Simulation summary

* A15 V3Au, Lu replacing Au (Lu_Au), 1 of 8 replaced: DFT-HSE06 ΔE_sub 2.44 eV
* monoclinic As4O2SeS3 (Cm): rev-vdW-DF2 (remark: doubtful) m_h* (harmonic average over directions) 1.040 m0
* PtSSe, Br substituting for Se in a sheet, 1 in 12: DFT-HSE06 (remark: doubtful: a missing or small moment may come from starting with too little spin, or none) workfunction 4.91 eV
* (100)-oriented orthorhombic In2PAs surface (Pca2_1), 7.3-Å-thick slab: DFT-r2SCAN mean nearest-neighbour (NN) spacing 2.557 angstrom, slab thickness d between the centres of the outermost atoms 6.830 angstrom, minimum nearest-neighbour distance 2.513 angstrom
* (110)-oriented orthorhombic In3NP2 surface (Cmc2_1), 11.5-Å-thick slab: HISS calculated energy band gap 1.82 eV
* tetragonal AgAu3In8 (P422): DFT (LDA) (remark: doubtful) DOS near E_F (about ±0.4 eV) 0.328 states/eV per atom
* tetragonal Pt2Si (I4/mmm), Pb replacing Si (Pb_Si), 1 of 8 replaced: optB86b-vdW DOS near E_F (about ±0.4 eV) 0.275 states/eV per atom
* orthorhombic ZrTiWSi2 (Cmmm): LDA (VWN) (remark: doubtful: it includes the strain energy of another functional's geometry) mixing enthalpy with respect to P4/mbm Ti2WSi2 and P4/mbm Zr2WSi2 26.93 meV/atom
* wurtz-stannite Li2CdGeO4, Bi replacing Ge (Bi_Ge), 1 of 4 replaced: revPBE0 calculated gap between the highest occupied and lowest unoccupied levels 1.887 eV, cell spin magnetic moment 1 μB, maximum spin magnetic moment on a single atom 0.210 μB
* orthorhombic HfNAt (Pmmn): r²SCAN+D3(BJ) m_h* (harmonic average over directions) 0.294 m0
* Pt2SSe3, 2D sheet: DFT (LDA) (remark: doubtful) E_vac − E_VBM 6.10 eV
* BaCaZn (C2/m), (010) surface, 8.8 Å film: r²SCAN+SOC (remark: doubtful: it includes the strain energy of another functional's geometry) surface energy 0.45 J/m2
* tetragonal Zr4Mn (I4/m): DFT-PBEsol (remark: without LO-TO splitting) top zone-centre optical mode 215 cm-1
* monoclinic Sc4Ir2CuAgAl8 (Cm): DFT-r2SCAN average distance d_avg from Cu to the 9 nearest atoms 2.615 angstrom, average distance d_avg from Ag to the 9 nearest atoms 2.721 angstrom
* tetragonal BaPt2Zn2 (I4/mmm): DFT-PBEsol DOS near E_F (about ±0.2 eV) 0.389 states/eV per atom, Hill shear modulus 26.20 GPa, polycrystalline Young's modulus (Hill) 71.92 GPa, C11 123.2 GPa, C12 62.61 GPa, C13 88.85 GPa
* Au2AgIn (I-4m2), (100) surface, 10.2 Å film: DFT-r2SCAN mean nearest-neighbour (NN) spacing 2.870 angstrom, slab thickness d between the centres of the outermost atoms 8.648 angstrom, minimum nearest-neighbour distance 2.811 angstrom